First-principles data

| compound | space group | case | method | calculated energy gap [eV] | experiment |
|---|---|---|---|---|---|
| BaCdO2 | P3_121, #152 | - | BEEF-vdW | 1.69 | - |
| ZrTi2SnS8 | P2/m, #10 | under biaxial strain of +1.5% in the (001) plane | HSE06+D3(BJ) | 0.61 | - |
| CsRbMg2Sb2 | P4mm | - | DD-RSH-CAM | 1.58 | - |
| Co3CuN | Pm-3m, #221 | - | HSE06 | 0.00 | - |
| Sr2LaNbO6 | C2/m | - | PBEsol | 3.18 | - |
| In2GaAlAs4 | P-4m2, #115 | - | HSE06 | 1.12 | - |
| Ag2ZnGeSe4 | I-42m | - | B3PW91 | 1.08 | - |
| AlN | P4_2/mnm, #136 | under biaxial strain of -2% in the (110) plane | GLLB-SC | 6.41 | unstrained AlN (wurtzite, P63mc): band gap 6.1 eV (0 K) |